Simulation summary

We ran r2SCAN+rVV10 on ZrO2:(Ta,N) in the polar Pca2₁ phase, 6.25% cation-site Ta and 3.12% anion-site N (σ = 0, single SQS configuration, Zr30Ta2O62N2) and found that its direction-averaged clamped-strain static permittivity is 25.8, its static dielectric tensor component ε_11 at fixed strain, with 1 along the long axis a is 21.7, its static dielectric constant along b at fixed strain is 27.5 and its static dielectric tensor component ε_33 at fixed strain, with 3 along the polar axis c is 28.4.

We ran LDA on TiO2:Zr (rutile, 1 Zr_Ti in 8 f.u.) ((110) film clamped to the lattice of RuO2, space group C2, the ideal rutile cell's axes a ≤ b, single domain at 0 K and fixed strain) (remark: the same calculation in r2SCAN+rVV10 missed its lab check; functionals give different space groups; for one orientation of the dopants; the cell is polar, so this may be a frozen ferroelectric's response; undoped rutile TiO2 comes out much too soft) and found that its Tr(ε_static)/3 is 315, its total (electronic + ionic) out-of-plane dielectric constant is 179, its ε_s along a is 197, its static dielectric tensor component ε_bb is 197 and its static dielectric constant along c is 550.

When Y,F-codoped t-HfO2 (P42/nmc) with 12.5% Y on the cation sublattice and 6.25% F on the anion sublattice (σ = 0, single SQS configuration, Hf28Y4O60F4) is calculated with HSE06 (remark: the same calculation in r2SCAN+rVV10 missed its lab check; the tetragonal cell is distorted, and is tetragonal only on average; linear only in small fields), the direction-averaged clamped-strain static permittivity is 42.9, the lowest principal static κ at fixed strain is 21.4, the middle eigenvalue of the static dielectric tensor at fixed strain is 28.5 and the greatest principal value of the static relative permittivity tensor at zero strain change is 78.7.

When Al-doped, O-deficient anatase TiO2 (4 Al_Ti + 2 V_O in 12 f.u.) (most stable of the configurations tested, unstressed C2/c structure, axes as in ideal anatase with a ≤ b, single-domain constant-strain values at 0 K) is calculated with LDA (remark: the same calculation in r2SCAN+rVV10 missed its lab check), the Tr(ε_static)/3 is 15.8, the ε_s along a is 15.2, the static dielectric tensor component ε_bb is 16.6 and the static dielectric constant along c is 15.7.

We ran PBEsol on P42/nmc-phase ZrO2 with 6.25% Ce on the cation sublattice, dopants filling neighbouring cation planes one by one, the planes normal to the c axis of the polar phase (no applied stress or strain, modeled with a Zr30Ce2O64 cell) (remark: the same calculation in r2SCAN+rVV10 missed its lab check) and found that its direction-averaged clamped-strain static permittivity is 50.0, its lowest principal static κ at fixed strain is 21.0, its middle eigenvalue of the static dielectric tensor at fixed strain is 62.9 and its greatest principal value of the static relative permittivity tensor at zero strain change is 66.2.

When the tetragonal P42/nmc phase of Hf0.5Zr0.5O2 with Gd (6.25% of cation sites) and Sc (6.25% of cation sites), charge-balanced by vacancies on 3.12% of the O sublattice (σ = 0, single SQS configuration, Hf14Zr14Gd2Sc2O62) is calculated with r2SCAN (remark: the same calculation in r2SCAN+rVV10 missed its lab check; the tetragonal cell is distorted, and is tetragonal only on average), the direction-averaged clamped-strain static permittivity is 36.6, the lowest principal static κ at fixed strain is 21.9, the middle eigenvalue of the static dielectric tensor at fixed strain is 36.0 and the greatest principal value of the static relative permittivity tensor at zero strain change is 51.8.

We ran r2SCAN+rVV10 on P21/c ZrO2 with 6.25% of the cations replaced by Ge (epitaxial constraint: polar phase (001), biaxial strain -2%, orientation of lowest energy for this phase, 1 SQS, Zr30Ge2O64) (remark: not checked against measurements) and found that its direction-averaged clamped-strain static permittivity is 19.1, its static permittivity normal to the film at fixed strain, with its long axis along the film's normal and its twofold axis in the film's plane is 16.1, its mean optical dielectric constant is 4.88, its lowest principal static κ at fixed strain is 15.9, its middle eigenvalue of the static dielectric tensor at fixed strain is 20.4 and its greatest principal value of the static relative permittivity tensor at zero strain change is 21.1.

We ran PBEsol on tetragonal (P42/nmc) Hf0.5Zr0.5O2 with Y on 12.5% of the cation sites, Ti on 6.25% of the cation sites and compensating vacancies on 3.12% of the O sites (stress-free, one quasi-random Hf13Zr13Y4Ti2O62 cell) (remark: the same calculation in r2SCAN+rVV10 missed its lab check; the tetragonal cell is distorted, and is tetragonal only on average) and found that its direction-averaged clamped-strain static permittivity is 34.0, its lowest principal static κ at fixed strain is 22.8, its middle eigenvalue of the static dielectric tensor at fixed strain is 37.0 and its greatest principal value of the static relative permittivity tensor at zero strain change is 42.0.

When monoclinic (P21/c) Hf0.5Zr0.5O2 with Cd on 9.38% of the cation sites and compensating vacancies on 4.69% of the O sites (stress-free, one quasi-random Zr15Hf14Cd3O61 cell) is calculated with HSE06, the direction-averaged clamped-strain static permittivity is 18.7, the lowest principal static κ at fixed strain is 16.6, the middle eigenvalue of the static dielectric tensor at fixed strain is 19.0 and the greatest principal value of the static relative permittivity tensor at zero strain change is 20.4.

When Ti-doped tetragonal HfO2 (P42/nmc) with 6.25% of the cation sites substituted (epitaxial constraint: polar phase (111), biaxial strain +1%, orientation of lowest energy for this phase, 1 SQS, Hf30Ti2O64) is calculated with r2SCAN+rVV10 (remark: this method missed its lab check; the tetragonal cell is distorted, and is tetragonal only on average), the direction-averaged clamped-strain static permittivity is 56.0, the clamped out-of-plane static dielectric constant, with the fourfold axis tilted about 55° from the normal is 61.8, the lowest principal static κ at fixed strain is 18.2, the middle eigenvalue of the static dielectric tensor at fixed strain is 49.1 and the greatest principal value of the static relative permittivity tensor at zero strain change is 100.6.

We ran r2SCAN on HfO2 with the monoclinic P21/c structure and dual cation substitution by La (9.38%) and P (9.38%) (σ = 0, single SQS configuration, Hf26La3P3O64) and found that its direction-averaged clamped-strain static permittivity is 20.7, its lowest principal static κ at fixed strain is 17.3, its middle eigenvalue of the static dielectric tensor at fixed strain is 20.9 and its greatest principal value of the static relative permittivity tensor at zero strain change is 23.9.

We ran LDA on monoclinic (P21/c) HfO2 with Sn on 6.25% of the cation sites (clamped to the polar phase's (001) plane at -2% biaxial strain, in its own lowest orientation, one quasi-random Hf30Sn2O64 cell) (remark: not checked against measurements) and found that its direction-averaged clamped-strain static permittivity is 16.6, its static permittivity normal to the film at fixed strain, with its long axis along the film's normal and its twofold axis in the film's plane is 14.3, its mean optical dielectric constant is 5.01, its lowest principal static κ at fixed strain is 14.0, its middle eigenvalue of the static dielectric tensor at fixed strain is 17.4 and its greatest principal value of the static relative permittivity tensor at zero strain change is 18.6.

We ran r2SCAN+rVV10 on ZrO2 in the polar orthorhombic Pca2_1 structure with La replacing 12.5% and Si replacing 6.25% of the cations, charge-balanced by vacancies on 3.12% of the O sites (σ = 0, single SQS configuration, Zr26La4Si2O62) (remark: the polar phase is strongly distorted; linear only in small fields) and found that its direction-averaged clamped-strain static permittivity is 28.0, its static dielectric tensor component ε_11 at fixed strain, with 1 along the long axis a is 22.3, its static dielectric constant along b at fixed strain is 27.7 and its static dielectric tensor component ε_33 at fixed strain, with 3 along the polar axis c is 33.9.

When rutile TiO2 with 1 Al for Ti and 1 Ta for Ti in 16 formula units (lowest arrangement found, stress-free, space group Fmmm, the ideal rutile cell's axes a ≤ b, single domain at 0 K and fixed strain) is calculated with PBEsol (remark: the same calculation in r2SCAN+rVV10 missed its lab check; functionals disagree over twofold along one direction; undoped rutile TiO2 comes out much too soft), the Tr(ε_static)/3 is 423, the ε_s along a is 348, the static dielectric tensor component ε_bb is 348 and the static dielectric constant along c is 570.

When P21/c ZrO2 co-doped with 6.25% Al on the cation sublattice and 3.12% F on the anion sublattice (σ = 0, single SQS configuration, Zr30Al2O62F2) is calculated with PBEsol, the direction-averaged clamped-strain static permittivity is 20.3, the lowest principal static κ at fixed strain is 16.6, the middle eigenvalue of the static dielectric tensor at fixed strain is 21.4 and the greatest principal value of the static relative permittivity tensor at zero strain change is 22.8.

We ran PBEsol on Ta,N-codoped t-Hf0.5Zr0.5O2 (P42/nmc) with 6.25% Ta on the cation sublattice and 3.12% N on the anion sublattice (σ = 0, single SQS configuration, Hf15Zr15Ta2O62N2) (remark: the same calculation in r2SCAN+rVV10 missed its lab check; the cell is held, and may deform if free; functionals disagree widely) and found that its direction-averaged clamped-strain static permittivity is 61.2, its lowest principal static κ at fixed strain is 20.0, its middle eigenvalue of the static dielectric tensor at fixed strain is 71.9 and its greatest principal value of the static relative permittivity tensor at zero strain change is 91.8.

We ran LDA on P42/nmc HfO2 containing 3.12% uncompensated V_O per O site (epitaxially matched to polar-phase (001) at -2% in-plane biaxial strain, oriented to minimize its own energy, Hf32O62 cell) (remark: the same calculation in r2SCAN+rVV10 missed its lab check; functionals disagree widely) and found that its direction-averaged clamped-strain static permittivity is 57.4, its static ε_r normal to the film (constant strain, C_4 axis along the film normal) is 18.5, its lowest principal static κ at fixed strain is 18.5, its middle eigenvalue of the static dielectric tensor at fixed strain is 63.0 and its greatest principal value of the static relative permittivity tensor at zero strain change is 90.9.

We ran r2SCAN on monoclinic (P21/c) HfO2 with Al on 6.25% of the cation sites, compensating vacancies on 1.56% of the O sites and uncompensated vacancies on 1.56% of the O sites (stress-free, one quasi-random Hf30Al2O62 cell) (remark: not checked against measurements) and found that its direction-averaged clamped-strain static permittivity is 17.3, its mean optical dielectric constant is 4.59, its lowest principal static κ at fixed strain is 14.6, its middle eigenvalue of the static dielectric tensor at fixed strain is 17.8 and its greatest principal value of the static relative permittivity tensor at zero strain change is 19.6.

When monoclinic (P21/c) ZrO2 with Ga on 3.12% of the cation sites and F on 1.56% of the anion sites (stress-free, one quasi-random Zr31GaO63F cell) is calculated with HSE06, the direction-averaged clamped-strain static permittivity is 19.0, the lowest principal static κ at fixed strain is 16.1, the middle eigenvalue of the static dielectric tensor at fixed strain is 19.8 and the greatest principal value of the static relative permittivity tensor at zero strain change is 21.1.

When rutile TiO2 with 1 Si for Ti in 8 formula units ((110) film clamped to the lattice of SnO2, space group P1, the ideal rutile cell's axes a ≤ b, single domain at 0 K and fixed strain) is calculated with r2SCAN+rVV10 with PBEsol's Born charges and ε∞ (remark: this method missed its lab check; for one orientation of the dopants; the cell is polar, so this may be a frozen ferroelectric's response; undoped rutile TiO2 comes out much too soft), the Tr(ε_static)/3 is 43.2, the total (electronic + ionic) out-of-plane dielectric constant is 36.7, the ε_s along a is 43.9, the static dielectric tensor component ε_bb is 38.7 and the static dielectric constant along c is 46.9.

When ZrO2, tetragonal, S.G. P42/nmc, cation sites 12.5% In and 12.5% Ta (σ = 0, single SQS configuration, Zr24In4Ta4O64) is calculated with r2SCAN+rVV10 (remark: this method missed its lab check), the direction-averaged clamped-strain static permittivity is 55.8, the lowest principal static κ at fixed strain is 18.9, the middle eigenvalue of the static dielectric tensor at fixed strain is 63.5 and the greatest principal value of the static relative permittivity tensor at zero strain change is 84.9.

When monoclinic ZrO2 of space group P21/c doped with Y (6.25% of cation sites) and Ce (3.12% of cation sites), compensated by vacancies on 1.56% of O sites (σ = 0, single SQS configuration, Zr29Y2CeO63) is calculated with r2SCAN, the direction-averaged clamped-strain static permittivity is 20.6, the lowest principal static κ at fixed strain is 17.5, the middle eigenvalue of the static dielectric tensor at fixed strain is 21.5 and the greatest principal value of the static relative permittivity tensor at zero strain change is 22.9.

When tetragonal P42/nmc ZrO2 with Be substituting 3.12% of the cation sites and charge-compensating vacancies on 1.56% of the O sites (epitaxial constraint: polar phase (111), biaxial strain +2%, orientation of lowest energy for this phase, 1 SQS, Zr31BeO63) is calculated with r2SCAN (remark: the same calculation in r2SCAN+rVV10 missed its lab check; the tetragonal cell is distorted, and is tetragonal only on average), the direction-averaged clamped-strain static permittivity is 34.1, the clamped out-of-plane static dielectric constant, with the fourfold axis tilted about 55° from the normal is 26.3, the lowest principal static κ at fixed strain is 20.5, the middle eigenvalue of the static dielectric tensor at fixed strain is 31.0 and the greatest principal value of the static relative permittivity tensor at zero strain change is 50.7.

When tetragonal (P42/nmc) Hf0.5Zr0.5O2 with Be on 3.12% of the cation sites and compensating vacancies on 1.56% of the O sites (clamped to the polar phase's (111) plane at -2% biaxial strain, in its own lowest orientation, one quasi-random Zr16Hf15BeO63 cell) is calculated with LDA (remark: the same calculation in r2SCAN+rVV10 missed its lab check; the tetragonal cell is distorted, and is tetragonal only on average), the direction-averaged clamped-strain static permittivity is 31.2, the clamped out-of-plane static dielectric constant, with the fourfold axis tilted about 55° from the normal is 31.5, the lowest principal static κ at fixed strain is 18.9, the middle eigenvalue of the static dielectric tensor at fixed strain is 35.0 and the greatest principal value of the static relative permittivity tensor at zero strain change is 39.8.